First-principles data

Q: What does PBEsol ΔSCF on r²SCAN+rVV10 geometries give for a surface Zr atom (bonded to 6 O, and to O of the adsorbate; 1.2 Å below the adsorbate-free surface's top heavy atom) beside adsorbed atomic O on hydroxylated (1̄11) surface of monoclinic ZrO₂ with 4.5 bridging OH groups per nm² (coverage 0.75 per nm²) (remark: its lab check passed, but had no case like this; a bond of the surface opens; less sure for a transition metal in a compound)?
A: The E_B(Zr 3d5/2) − E_B(substrate Zr 3d5/2) is 0.48 eV.